First-principles data

At the MACE-MPA-0 (machine-learned potential) level, SiSn [Fm-3m, #225] (+1.5% biaxial strain parallel to (001), zero out-of-plane strain) shows a strain energy per atom of 4.819 meV atom⁻¹ and an average in-plane normal stress (+ tensile, − compressive) of 2.197 GPa.